Calculated properties

Crystal, Symmetry, Case, Theory, Remark, Result
spinel FeIn2S4, -, AFM stacking of FM (001) layers, DFT-PBE, -, net spin moment 0.0 μ_B/atom
BLiSe2, "P3m1, #156", under biaxial strain of +3% in the (0001) plane, revPBE+D3(BJ), -, volume per atom 18 Å³ per atom
Hg3O14Pb3Sb2W, "P321, #150", -, DFT-r2SCAN, -, hole effective mass (harmonic mean over directions) 1.552 m_0
CGe2HfSi2, "Imm2, #44", -, optB86b-vdW, doubtful: it includes the strain energy of another functional's geometry, E_f 0.1 eV atom⁻¹
CdHgSe2, P-4m2, +0.5% biaxial strain in the (001) plane, SevenNet-l3i5+D3(BJ) (machine-learned potential), without LO-TO splitting, highest phonon wavenumber at q = 0 (without LO–TO splitting) 182 cm⁻¹
ordered Sn0.25Si0.75, "P3, #143", keeping the GeSi3 lattice, DFT-PBE, doubtful: the gap is so narrow that the bands may be crossed or inverted, calculated bandgap 0.1 eV
ordered W0.5Mo0.5Si2, "P2, #3", +3% biaxial (001) strain at constant perpendicular cell length, PET-OMat-S (machine-learned potential), -, "total energy per atom referenced to zero strain 31.43 meV per atom; average in-plane normal stress (+ tensile, − compressive) 11.37 GPa"
SnCuO2, -, sheet, DFT (LDA), -, lowest zone-center optical phonon frequency (negative if imaginary) 164.1 cm⁻¹